1. calcium-ferrite-type CaGa$_{2}$O$_{4}$ (Pnma), (100) slab: r2SCAN surface energy 1.3 J/m²
2. Fe5Co4Ge (C2/m), (510) surface: r2SCAN surface energy 2.4 J/m²
3. AgOF (P$\bar{1}$), (11$\bar{4}$) slab: r2SCAN surface energy 0.2 J/m²
4. CaHfIr (P4/nmm), (001) slab: r2SCAN surface energy 0.5 J/m²
5. ThCo$_{2}$Ga$_{3}$ (P6/mmm), (11$\bar{2}$1) slab: r2SCAN surface energy 1.3 J/m²
6. In$_{2}$Ti$_{5}$N$_{3}$ (R$\bar{3}$m), (01$\bar{1}$5) slab: r2SCAN surface energy 1.6 J/m²
7. Na$_{5}$AsS$_{4}$Br$_{2}$ (Amm2), (102) slab: r2SCAN+rVV10 surface energy 0.4 J/m²
8. ZrW$_{2}$ (Fd$\bar{3}$m), (100) slab: r2SCAN surface energy 3.3 J/m²
9. Rb$_{2}$DyP$_{5}$O$_{15}$ (Cc), (110) slab: r2SCAN (remark: may be polar) surface energy 0.8 J/m²
10. β-TeO$_{3}$, (21$\bar{3}$1) slab: r2SCAN+rVV10 surface energy 1.5 J/m²
11. Li3ZnAl2 (P21/m), (110) surface: r2SCAN surface energy 0.8 J/m²
12. bcc Ta, (110) slab: r2SCAN surface energy 2.6 J/m²; vs measured: Ta (Im-3m): mean surface energy = 2.5 J/m² (solid at melting point)
13. Ca$_{2}$Ta$_{2}$O$_{7}$ (C2/m), (110) slab: r2SCAN surface energy 0.8 J/m²
14. θ-Ni$_{2}$Si, (11$\bar{2}$0) slab, no spin: r2SCAN surface energy 1.8 J/m²
15. tetragonal La2CoO4 (I4/mmm), (103) surface: r2SCAN surface energy 1.0 J/m²
16. Sr$_{3}$Ta$_{2}$O$_{8}$ (C2/c), (22$\bar{1}$) slab: r2SCAN surface energy 0.7 J/m²
17. Sr$_{2}$Rh$_{12}$Sn$_{7}$ (P$\bar{6}$), (10$\bar{1}$0) slab: PBEsol surface energy 1.3 J/m²
18. Mn$_{3}$Sn$_{2}$Ge (P6/mmm), (30$\bar{3}$1) slab: r2SCAN surface energy 0.9 J/m²
19. Hf$_{4}$AlSi (I422), (321) slab: r2SCAN+rVV10 surface energy 2.5 J/m²
20. InAl$_{2}$N$_{3}$ (Cmc2$_{1}$), (010) slab: r2SCAN+rVV10 surface energy 2.2 J/m²
21. PdGeF$_{6}$ (R$\bar{3}$), (10$\bar{1}$1) slab: r2SCAN surface energy 0.7 J/m²
22. Tm$_{2}$CdIn$_{5}$ (P4/mmm), (112) slab: r2SCAN surface energy 0.8 J/m²
23. CeHf$_{7}$O$_{16}$ (P1), (100) slab: r2SCAN surface energy 1.3 J/m²
24. CaCdZn$_{2}$Se$_{4}$ (I$\bar{4}$), (102) slab: r2SCAN+rVV10 surface energy 0.5 J/m²
25. B33 ZrPd, (010) slab: r2SCAN+rVV10 surface energy 1.9 J/m²
26. ZnBeSe$_{2}$ (P$\bar{4}$m2), (112) slab: r2SCAN surface energy 0.5 J/m²
27. Zr$_{3}$AlO (Pm$\bar{3}$m), (100) slab: PBEsol surface energy 1.5 J/m²
28. Zr7O11N2 (P1), (-112) surface: r2SCAN surface energy 1.2 J/m²
29. Ta$_{5}$N$_{6}$ (P6$_{3}$/mcm), (11$\bar{2}$1) slab: PBEsol surface energy 2.5 J/m²
30. Ac$_{4}$N$_{3}$ (R$\bar{3}$m), (01$\bar{1}$5) slab: r2SCAN surface energy 0.7 J/m²
31. ZrFe$_{3}$Ge$_{2}$ (P6$_{3}$/mmc), (0001) slab: r2SCAN surface energy 1.8 J/m²
32. beta-AgGaO$_{2}$, (110) slab: r2SCAN surface energy 0.9 J/m²